Calculated properties

When Ti solute atom at the [1-10]-axis Σ11 symmetric tilt CSL boundary on the (113) plane of fcc Cu (replacing Cu at the most open boundary site, coverage of one solute atom per 0.85 nm²) is calculated with r²SCAN (remark: this method missed its lab check), the segregation energy from a substitutional site in bulk Cu (negative if bound) is -0.17 eV.